DFT results

According to MACE-MPA-0 (machine-learned potential), RhCuAl2 intermetallic (Fm-3m) (sheared by +1.12% between the [001] and [110] axes) has an energy relative to the unstrained structure of 0.485 meV/atom and a shear stress σ_s of 1.045 GPa.
At the WC level, cubic calcium fluoride (ε_biax = +2% in the (001) plane) shows an energy relative to the unstrained structure of 6.122 meV/atom and a ⟨σ_∥⟩ (tension positive) of 3.489 GPa.